DFT results

With PBEsol on HSE06 geometries, we obtain for Y_La in A-type La2O3 (charge -1, spin 1/2, about Cs symmetry, nucleus: La with 7 O at 2.37 to 2.90 Å, 3.73 Å from the atom with the most spin, mean of 2 alike) (remark: hardly checked against measurements for such a metal; the defect's images may have set the spin's place; the orbital term is left out, and may be large; the isotropic part lacks core polarization) a ¹³⁹La isotropic hyperfine coupling constant of -2.05 MHz and a ¹³⁹La dipolar hyperfine term A_dip (A∥ = A_iso + 2A_dip) of 4.09 MHz.